[TASK on r2SCAN+rVV10 geometries] a shorted capacitor of polar (Pca21) ZrO2 (001) on Ti-ended TiN(111) and under Mo(110), 8 cation planes thick, rock-salt TiN and bcc Mo strained to fit the film, abrupt single-domain model, polarization counted from cubic fluorite (remark: not checked against measurements; a band edge is near the Fermi level in r2SCAN+rVV10, so carriers may spill into the film; electrons in the film probably pin an interface's barrier): ferroelectric modulation of the two-interface mean electron barrier (P↑ minus P↓) = 0.52 eV
[HSE] alpha-Al₂O₃ (R3̄c, #167), chromium dopant on an aluminum site, charge -2, spin 5/2, about C3 symmetry, nucleus: Al with 6 O at 1.80 to 2.10 Å, 2.87 Å from the atom with the most spin, mean of 3 alike (remark: the isotropic part lacks core polarization): smallest-magnitude principal value of the ²⁷Al hyperfine tensor = -0.38 MHz, principal ²⁷Al hyperfine coupling of second-largest magnitude = -0.51 MHz, largest-magnitude principal value of the ²⁷Al hyperfine tensor = 1.89 MHz
[r2SCAN with HSE06 band edges] Aurivillius-phase SrBi₂Ta₂O₉ (Cmc2₁, #36), gold at an interstitial site, each chemical potential set to the energy per atom of the pure element (remark: a lower state may be missing; not checked against measurements): formation energy for E_F in the middle of the band gap = 2.59 eV, favoured charge state with the Fermi energy at the middle of the band gap = 1 e
[PBEsol on HSE06 geometries] 2H-AlN, silver dopant on an aluminum site, charge +1, spin 3/2, about C3v symmetry, nucleus: Ag with 4 N at 2.12 to 2.13 Å, part of the defect and with the most spin: N↑ − N↓ in the atom's Voronoi cell = 0.601 electrons
[PBEsol on HSE06 geometries] cubic Y₂O₃, fluorine–hafnium defect pair (F_O–Hf_Y), charge -1, spin 1/2, on the Y site with 6 O at a mean 2.28 Å, about C1 symmetry, nucleus: Hf with 5 O at 2.05 to 2.43 Å, part of the defect, 3.96 Å from the atom with the most spin (remark: hardly checked against measurements for such a metal; the isotropic part lacks core polarization): ¹⁷⁷Hf Fermi contact hyperfine interaction = -0.23 MHz, ¹⁷⁷Hf dipolar HFC A_dip (A∥ = A_iso + 2A_dip) = 0.34 MHz
[r2SCAN on r2SCAN+rVV10 geometries] clean RuAl(110), C atom (bonded to H, 2 C and Ru; one of 3 alike) of intact adsorbed (2,4-dimethylpentadienyl)(ethylcyclopentadienyl)ruthenium, at a coverage of 1.00/nm² (remark: partly dissociated, with a bond stretched by over 18%): Q_Bader of C (ground state) = -0.07 e, Bader electron gain ΔN of the adsorbate in response to core ionization (overestimates the transferred charge) = 0.83
[RPBE] B diffusion along the Σ19 (116)[1-10] symmetric tilt grain boundary in bcc W (remark: the same calculation in r2SCAN missed its lab check): sum of migration energy along [11̄0] and any defect formation energy = 1.40 eV
[HSE06 on r2SCAN geometries] amorphous In-Ga-Zn-O (In:Ga:Zn = 4:1:1), O atom (bonded to 2 In, 1 Ga and 1 Zn; 2.92 Å from the defect) at interstitial H (charge -1; as a hydroxyl; nearest metals Zn at 2.4 Å, In at 2.5 Å, Zn at 2.7 Å, In at 2.8 Å and In at 3.0 Å) (remark: such values missed their lab check; a learned potential made the glass; it may ionize in a larger cell; metals trap two of the electrons, and in HSE06 such forms are almost never as stable as charge +1): ¹⁷O C_Q = -2.65 MHz
[rev-vdW-DF2] reaction TiCpCl3* → TiCpCl2* + Cl* on Al-terminated γ-TiAl(110) precovered with 3.7 CH3CH(CH2)CH3 per nm², cell cross-section 1.37 nm^2 (remark: this method missed its lab check on clean surfaces' barriers; the surface itself rearranges; the barrier may be too high, as the path starts above the reactants' lowest state; the layer rearranges into a higher form than its reference, and a lower one may exist; may include a further rebuilding of the surface): E_TS − E_IS, with the adsorbed reactant as initial state = 0.77 eV
[r²SCAN] Dy2O3 (Ia-3), Mg on Dy's site, on the 8a site with 6 O neighbours at a mean 2.28 Å (remark: this charge state isn't settled): net atomic charge of Mg from Bader analysis, defect charge state +3 = 1.76 e
[r2SCAN-D4//ωB97X-D3(BJ)] the gas-phase reaction Al(CH3CH(CH3)O)(CH3)2 + SiCl(OSiH3)3 → Al(CH3CH(CH3)O)(CH3)Cl + Si(CH3)(OSiH3)3, second reactant: a molecular model of a chloride; surface modeled: silica (remark: not checked against measurements; the pair has a much lower bound form, so the molecule may stay on the site instead): heat of reaction ΔH at 298 K = -75.7 kJ/mol
[optB86b-vdW on r2SCAN geometries] ZrSi₂ (Cmcm, #63), chromium diffusion by exchange with a vacancy, substitutional on the Zr site, bound to V_Zr, lattice parameters c < a < b (remark: not checked against measurements; an upper bound; activation energies built on it missed their lab check): E_m along [100] = 4.05 eV, upper-bound migration barrier for diffusion in the (010) plane = 4.23 eV, upper bound on the migration barrier for three-dimensional diffusion = 5.47 eV, energy of the highest solute–vacancy exchange transition state above the lowest-energy solute–vacancy pair = 3.02 eV
[finite-field PBEsol] H-covered Si(110), those unreacted Si-H bonds that were held in place (9 per cell) around the step H* + H* → H2(g) (at two bonded surface atoms (Si-H and Ge-H)), 1.3 nm² cell (remark: not checked against measurements; each bond is taken as a local mode): total infrared stretching intensity before the reaction step, polarised perpendicular to the surface = 69 km/mol
[r²SCAN] baddeleyite (ZrO₂), scandium–vacancy defect pair (Sc_Zr–v_O), charge-state-specific ground-state geometry (remark: not checked against measurements): relaxation volume in charge state 0 = -1.3 Å³
[rev-vdW-DF2 on r2SCAN+rVV10 geometries] amorphous ZnSnO₃ network, reaction Zn-O + NH3 → Zn-NH2 + H-O of one molecule with one Zn-O bond, at one 1.96 Å bond picked for a low product, with the attacked Zn bonded to 4 O, and the leaving O to 3 Zn and 1 Sn at angles of 98°, 109° and 148° to the bond (remark: barely checked against measurements; a learned potential made the glass; other bonds change too; probably about 0.2 eV too low, to judge by coupled cluster on molecules; the search is unsure in glasses with a metal; the attacked bond doesn't fully break; includes a lasting rearrangement of the glass): TS energy (relative to the isolated molecule and bare glass) = 1.94 eV
[DD-PBE0 on HSE06 geometries] monoclinic HfO2 (P21/c), Sr on Hf's site next to Ta on Hf's site, charge -2, spin 1/2, about C1 symmetry: spin population summed over all Hf atoms = 0.08 electrons, spin population summed over all O atoms = 0.26 electrons, spin population summed over all Sr atoms = 0.00 electrons, spin population summed over all Ta atoms = 0.66 electrons
[HSE] anatase TiO₂ (I4₁/amd, #141), aluminum–fluorine defect pair (Al_Ti–F_O), charge +1, spin 1/2, about C1 symmetry, nucleus: O with 3 Ti at 1.91 to 2.00 Å, 2.71 Å from the atom with the most spin (remark: a lower, rearranged state exists): N_p↑ − N_p↓ in the atom's PAW sphere = 0.035 electrons
[r²SCAN] 2H-WSe₂ (P6₃/mmc, #194), niobium–oxygen defect pair (Nb_W–O_Se), 2H polytype, at the measured lattice, charge -1, Cs symmetry, local vibrational mode: the 3rd highest of 5: KE(defect O)/KE(mode) = 0.93, fractional contribution to the mode kinetic energy from a Nb neighbour 2.11 Å away from the O of the defect = 0.06, tilt of the defect O atom's oscillation direction away from the c-axis = 79 °
[PBEsol ΔSCF on r2SCAN geometries] cubic BAs (F-43m), As on B's site next to Be on B's site, charge -1, atom: As with 3 B at 2.05 to 2.06 Å and 1 Be at 2.13 Å, 2.1 Å from the defect (remark: such values missed their lab check; one k-point can split like atoms by about 0.3 eV): As 3d core-level shift relative to the perfect crystal = -0.88 eV
[DD-RSH-CAM] cubic ZnS, iron dopant on a zinc site (remark: this method missed its lab check on levels): full width at half maximum of the emission band at 300 K for electron capture at charge +1 = 0.36 eV
[r2SCAN-D4/SMD//B3LYP-D4] wet-etch reaction in which aqueous OH⁻ breaks the Si-Si bond of silicon modeled as a Si(OH)₃-Si(SiH₃)₃ cluster, 3 additional explicit water molecules, 1 M etchant, associative mechanism (remark: this method missed its lab check): Gibbs free energy barrier at 25 °C (largest rise from the reactants or any preceding minimum) = 58.4 kJ/mol, lg(k/s⁻¹) per bond from Eyring theory at 25 °C and c(etchant) = 1 mol/L = 2.6
[GGA-PBEsol] amorphous InGaZnO4 with 6.9 OH per nm², band of the O-H stretch of OH bonded to Ga (one mode per cell) at the reacting site after the step O-H* + O-ZnEt* → (O)2Zn* + C2H6 (earlier: ZnEt2 binds at O-H and loses Et as C2H6), 1.2 nm² cell (remark: not checked against measurements; one small patch, and a learned potential made the glass; the product may have lower forms): integrated IR absorption intensity per cell, polarised along the surface normal = 3.4 km/mol
[optB86b-vdW on r2SCAN geometries] RuTi (Pm3̄m, #221), antimony diffusion by exchange with a vacancy, Ti-site substitutional–vacancy pair, vacancy also on the Ti site (remark: not checked against measurements): solute–vacancy binding energy (positive = attractive) = 0.25 eV
[ωB97M-V//r2SCAN+rVV10] clean MnO(100), reaction Mn* + WF6(g) → [1 W in Mn's place, with 4 F adsorbed]* + MnF2(g) at a top Mn atom (originally bonded to 5 O), 1.35 nm^2 surface supercell (remark: not checked against measurements; the new atom lies far from the old one's site): reaction energy ΔE of the surface conversion = -0.94 eV